Calculated properties

With DFT-r2SCAN, we obtain for Al3AgPd4La2 (P-4m2) a worst-axis resistivity scaling figure of merit ρ0 × λ of 27.5 ×10⁻¹⁶ Ω m².